DFT results

a freestanding (101)-oriented HfO2 thin film 8 cation layers thick, cut from the ferroelectric orthorhombic Pca2_1 phase (top and bottom surfaces each with 1 adsorbed HCl per 36 Å² cell, polar direction c) was studied in LDA on r2SCAN+rVV10 geometries (remark: not checked against measurements; includes the effect of the field from its faces' net charge; the bare film is only metastable; it may have no barrier to the lower form; only metastable), where its energy change from the bare film (per HCl taken up, negative if favorable) equals -2.906 eV.